compound	space group	method	result
Ti3PtAl2N	Fd-3m	r2SCAN	magnitude of the Al quadrupole coupling constant 0.369 MHz; highest Al NQR frequency 0.111 MHz; V_zz(N) -0.50 ×10²¹ V/m²; EFG asymmetry parameter η at the N site 0.00; magnitude of the N quadrupole coupling constant 0.249 MHz; highest N NQR frequency 0.187 MHz
Sr₂CuO₃	Immm, orthorhombic	r2SCAN	magnitude of the Cu quadrupole coupling constant 10.9 MHz; highest Cu NQR frequency 5.97 MHz
MgTi₃O₆	R-3, rhombohedral	r2SCAN+U	magnitude of the O quadrupole coupling constant 1.03 MHz; highest O NQR frequency 0.306 MHz
LiSrAsS₃	P2₁/c, monoclinic	r2SCAN	magnitude of the Sr quadrupole coupling constant 29.6 MHz; highest Sr NQR frequency 4.74 MHz; V_zz(As) -17.5 ×10²¹ V/m²; EFG asymmetry parameter η at the As site 0.29; magnitude of the As quadrupole coupling constant 132 MHz; highest As NQR frequency 66.7 MHz
Ca₂MgAg₃Al₄	P-4m2, tetragonal	r2SCAN	magnitude of the Mg quadrupole coupling constant 3.34 MHz; highest Mg NQR frequency 1.00 MHz
K2AsBr5	I4mm	r2SCAN+rVV10	magnitude of the As quadrupole coupling constant 67.4 MHz; highest As NQR frequency 33.7 MHz
Pd₄Sb	I4/m, tetragonal	r2SCAN	magnitude of the Sb quadrupole coupling constant 82.1 MHz; highest Sb NQR frequency 24.6 MHz
Ca₈Cu₂Ga	Cm, monoclinic	r2SCAN	magnitude of the Ga quadrupole coupling constant 11.7 MHz; highest Ga NQR frequency 5.86 MHz
NbZnGaAl	I-4m2	r2SCAN	magnitude of the Zn quadrupole coupling constant 6.73 MHz; highest Zn NQR frequency 2.02 MHz; V_zz(Ga) 12.6 ×10²¹ V/m²; EFG asymmetry parameter η at the Ga site 0.00; magnitude of the Ga quadrupole coupling constant 52.1 MHz; highest Ga NQR frequency 26.1 MHz
MnCu2Au2	C2/m	r2SCAN	magnitude of the Cu quadrupole coupling constant 4.58 MHz; highest Cu NQR frequency 2.59 MHz
K₂Ba(SO₄)₂	R-3m, rhombohedral	r2SCAN	magnitude of the Ba quadrupole coupling constant 78.7 MHz; highest Ba NQR frequency 39.3 MHz; V_zz(S) -0.175 ×10²¹ V/m²; EFG asymmetry parameter η at the S site 0.00; magnitude of the S quadrupole coupling constant 0.294 MHz; highest S NQR frequency 0.147 MHz
Lu₂Cu(SO₄)₂(TeO₃)₂	P-1, triclinic	r2SCAN+U	magnitude of the Cu quadrupole coupling constant 98.3 MHz; highest Cu NQR frequency 49.3 MHz; V_zz(Te) -49.6 ×10²¹ V/m²; EFG asymmetry parameter η at the Te site 0.13; V_zz(S) -1.64 ×10²¹ V/m²; EFG asymmetry parameter η at the S site 0.18
Mg₂Ir₅GaB₂	P4/mbm, tetragonal	r2SCAN	magnitude of the Ga quadrupole coupling constant 19.1 MHz; highest Ga NQR frequency 9.56 MHz; V_zz(B) 0.30 ×10²¹ V/m²; EFG asymmetry parameter η at the B site 0.18; magnitude of the B quadrupole coupling constant 0.294 MHz; highest B NQR frequency 0.148 MHz
BaMg₂Zn₄Al	R-3m, rhombohedral	r2SCAN	magnitude of the Mg quadrupole coupling constant 4.74 MHz; highest Mg NQR frequency 1.42 MHz; V_zz(Al) -1.88 ×10²¹ V/m²; EFG asymmetry parameter η at the Al site 0.00; magnitude of the Al quadrupole coupling constant 6.67 MHz; highest Al NQR frequency 2.00 MHz
Sr₂YNi₂GaO₇	Ima2, orthorhombic	r2SCAN+U	magnitude of the Ga quadrupole coupling constant 33.9 MHz; highest Ga NQR frequency 17.2 MHz
Ba₂OI₂	Ibam, orthorhombic	r2SCAN+rVV10	magnitude of the O quadrupole coupling constant 0.343 MHz; highest O NQR frequency 0.102 MHz; V_zz(I) 6.24 ×10²¹ V/m²; EFG asymmetry parameter η at the I site 0.54; magnitude of the I quadrupole coupling constant 104 MHz; highest I NQR frequency 29.6 MHz